DFT results

According to DD-r2SCAN, a V(Si) center in hafnon (hafnium orthosilicate) (net spin 1 μB at charge -3 and 0 μB at charge -4, in a metastable form at charge -3) (remark: one charge is never the lowest (negative U); an unsure charge correction; such values missed their lab check) has a vertical emission energy for radiative electron capture at charge state -3 of 3.79 eV, a vertical photoionisation energy for electron release from charge state -4 of 6.54 eV, a vertical emission energy for radiative capture of a hole by the defect in charge state -4 of 2.05 eV and an optical ionization energy (vertical) for hole detrapping from charge -3 of 4.80 eV.

According to LAK on r2SCAN geometries, a Zn atom (bonded to 4 O; 2.10 Å from the defect) at an O vacancy holding one H (charge -1; as H on metal; the missing O was bonded to 4 Zn; nearest metals Zn at 1.6 Å, Zn at 1.8 Å, Zn at 1.9 Å, Zn at 2.1 Å and Zn at 2.9 Å) in amorphous Ga-Zn mixed oxide with a molar Ga-to-Zn ratio of 1:2 (remark: such values missed their lab check; a learned potential made the glass; it may ionize in a larger cell; metals trap two of the electrons, and in HSE06 such forms are almost never as stable as charge +1) has a QCC C_Q for Zn-67 of -19.9 MHz.